Computed values

According to DFT (PBE), Sc$_2$TaNbN$_4$ [P3m1] (under biaxial strain of -1.2% in the (11$\bar{2}$0) plane) has a perpendicular strain ε$_⊥$ along the (11$\bar{2}$0) normal of 0.704 %.
At the DFT (PBEsol) level, GaAl$_2$N$_3$ [P3m1] (under biaxial strain of -1% in the (11$\bar{2}$0) plane) shows a perpendicular strain ε$_⊥$ along the (11$\bar{2}$0) normal of 0.550 %.
According to DFT (PBEsol), ordered Cd$_{0.5}$Zn$_{0.5}$S [P3m1] (under biaxial strain of +4.5% in the (11$\bar{2}$0) plane) has a perpendicular strain ε$_⊥$ along the (11$\bar{2}$0) normal of -3.838 %.
According to DFT (PBEsol), Fe3N [P6322] (-1% biaxial strain in the (11-20) plane) has a perpendicular strain ε$_⊥$ along the (11$\bar{2}$0) normal of 0.945 %.
According to DFT (PBEsol), zinc sulphide (ZnS) [P6$_3$mc] (under biaxial strain of +0.8% in the (11$\bar{2}$0) plane) has a perpendicular strain ε$_⊥$ along the (11$\bar{2}$0) normal of -0.605 %.
According to r2SCAN meta-GGA, Cs$_2$SnBr$_3$I$_3$ [R3m] (under biaxial strain of -1% in the (11$\bar{2}$0) plane) has a perpendicular strain ε$_⊥$ along the (11$\bar{2}$0) normal of 0.689 %.
According to DFT (PBEsol), paraelectric lithium niobate (under biaxial strain of -1.5% in the (11$\bar{2}$0) plane) has a perpendicular strain ε$_⊥$ along the (11$\bar{2}$0) normal of 0.930 %.
At the DFT (PBE) level, LiCo6P4 [P-6m2] (-1% biaxial strain in the (11-20) plane) shows a perpendicular strain ε$_⊥$ along the (11$\bar{2}$0) normal of 0.758 %.
According to DFT (PBEsol), CdZn$_2$S$_2$Te [P3m1] (under biaxial strain of +1% in the (11$\bar{2}$0) plane) has a perpendicular strain ε$_⊥$ along the (11$\bar{2}$0) normal of -0.941 %.
At the DFT (PBEsol) level, 6H-silicon carbide (under biaxial strain of +2.4% in the (11$\bar{2}$0) plane) shows a perpendicular strain ε$_⊥$ along the (11$\bar{2}$0) normal of -0.709 %.
At the DFT (PBEsol) level, Ce$_2$CdHgO$_6$ [R32] (under biaxial strain of +2.4% in the (11$\bar{2}$0) plane) shows a perpendicular strain ε$_⊥$ along the (11$\bar{2}$0) normal of -2.697 %.
According to rVV10, Pt$_2$Si$_3$C$_3$Sn$_2$ [P3m1] (under biaxial strain of -2.4% in the (11$\bar{2}$0) plane) has a perpendicular strain ε$_⊥$ along the (11$\bar{2}$0) normal of 2.115 %.
According to DFT (PBE), TlInP$_2$ [R3m] (under biaxial strain of +2% in the (11$\bar{2}$0) plane) has a perpendicular strain ε$_⊥$ along the (11$\bar{2}$0) normal of -1.180 %.
According to DFT (PBE), Hf2Mo2C3 [R3m] (+2% biaxial strain in the (11-20) plane) has a perpendicular strain ε$_⊥$ along the (11$\bar{2}$0) normal of -1.400 %.
According to DFT (PBE), GaIn$_5$N$_6$ [P3m1] (under biaxial strain of -1.5% in the (11$\bar{2}$0) plane) has a perpendicular strain ε$_⊥$ along the (11$\bar{2}$0) normal of 1.343 %.
At the DFT (PBEsol) level, MgZnO2 [P3m1] (+2% biaxial strain in the (11-20) plane) shows a perpendicular strain ε$_⊥$ along the (11$\bar{2}$0) normal of -1.976 %.
According to DFT (PBE), Hf$_5$ZrN$_6$ [P$\bar{6}$m2] (under biaxial strain of -3.6% in the (11$\bar{2}$0) plane) has a perpendicular strain ε$_⊥$ along the (11$\bar{2}$0) normal of 2.125 %.
According to DFT (PBE), lead metaantimonate (PbSb$_2$O$_6$) [P$\bar{3}$1m] (under biaxial strain of +1.5% in the (11$\bar{2}$0) plane) has a perpendicular strain ε$_⊥$ along the (11$\bar{2}$0) normal of -1.096 %.
According to DFT (PBE), β-tridymite silica [P6$_3$/mmc] (under biaxial strain of -3% in the (11$\bar{2}$0) plane) has a perpendicular strain ε$_⊥$ along the (11$\bar{2}$0) normal of 3.131 %.
According to DFT (PBEsol), ScAlO3 [R32] (-0.75% biaxial strain in the (11-20) plane) has a perpendicular strain ε$_⊥$ along the (11$\bar{2}$0) normal of 0.587 %.
At the DFT (PBEsol) level, gallium nitride (GaN) (under biaxial strain of +3% in the (11$\bar{2}$0) plane) (remark: doubtful) shows a perpendicular strain ε$_⊥$ along the (11$\bar{2}$0) normal of -1.685 %.
At the DFT (PBE) level, MgCdSn$_2$O$_6$ [R3] (under biaxial strain of -0.75% in the (11$\bar{2}$0) plane) shows a perpendicular strain ε$_⊥$ along the (11$\bar{2}$0) normal of 0.566 %.
At the DFT (PBE) level, gallium selenide (GaSe) [P6$_3$/mmc] (under biaxial strain of +2% in the (11$\bar{2}$0) plane) shows a perpendicular strain ε$_⊥$ along the (11$\bar{2}$0) normal of -1.242 %.
At the DFT (PBEsol) level, HgZnSSe [P3m1] (under biaxial strain of +0.5% in the (11$\bar{2}$0) plane) shows a perpendicular strain ε$_⊥$ along the (11$\bar{2}$0) normal of -0.546 %.
According to DFT (PBEsol), Ti$_4$HgPbC$_2$ [P$\bar{6}$m2] (under biaxial strain of +0.5% in the (11$\bar{2}$0) plane) has a perpendicular strain ε$_⊥$ along the (11$\bar{2}$0) normal of -0.253 %.
According to DFT (PBEsol), LaFeNi$_4$ [P$\bar{6}$m2] (under biaxial strain of +1.2% in the (11$\bar{2}$0) plane) has a perpendicular strain ε$_⊥$ along the (11$\bar{2}$0) normal of -1.155 %.
According to DFT (PBE), ordered In$_{0.5}$Ga$_{0.5}$As [P3m1] (under biaxial strain of +3% in the (11$\bar{2}$0) plane) has a perpendicular strain ε$_⊥$ along the (11$\bar{2}$0) normal of -1.670 %.
According to DFT (PBE), CrMoN$_2$ [P$\bar{3}$m1] (under biaxial strain of -2.25% in the (11$\bar{2}$0) plane) (remark: doubtful) has a perpendicular strain ε$_⊥$ along the (11$\bar{2}$0) normal of 1.714 %.
According to DFT (PBEsol), ordered Mg$_{0.25}$Zn$_{0.75}$O [P3m1] (under biaxial strain of -2.4% in the (11$\bar{2}$0) plane) has a perpendicular strain ε$_⊥$ along the (11$\bar{2}$0) normal of 2.812 %.
According to DFT (PBEsol), C40 TaSi2 [P6422] (-1.5% biaxial strain in the (11-20) plane) has a perpendicular strain ε$_⊥$ along the (11$\bar{2}$0) normal of 0.701 %.
According to DFT (PBEsol), nickel(II) oxide (NiO) [R$\bar{3}$m] (under biaxial strain of +2% in the (11$\bar{2}$0) plane) has a perpendicular strain ε$_⊥$ along the (11$\bar{2}$0) normal of -2.095 %.
According to DFT (PBE), LaYO3 [P3m1] (-2.4% biaxial strain in the (11-20) plane) has a perpendicular strain ε$_⊥$ along the (11$\bar{2}$0) normal of 2.525 %.